## T1-Mo5Si3, r2SCAN-optimized geometry
r2SCAN + Boltzmann transport with a constant relaxation time results
remark: this method missed its lab check on Hall coefficients for a constant mean free path
low-field Hall coefficient R_0 for H ∥ a at T = 295 K: -1.20 ×10⁻¹⁰ m³/C
low-field ordinary Hall coefficient R_H at 295 K for B ∥ c: 2.15 ×10⁻¹⁰ m³/C
orientationally averaged weak-field ordinary Hall coefficient at 295 K: -0.085 ×10⁻¹⁰ m³/C